Task: estimate the PBEsol result for ordered Hf0.25Zr0.75O2 [I-42m] (under 6 GPa pressure).
Answer: volume 10.7 Å³/atom

Q: What does PBEsol give for NbTiSiGe [Pmmm] (at 10 GPa)?
A: The volume is 14.7 Å³/atom.